compound	space group	theory	ΔE_f [eV atom⁻¹]
Na3(BF4)F2	C2/m	r2SCAN	-2.98
Gd3Mg4Ag8	Fm-3m	r2SCAN	-0.20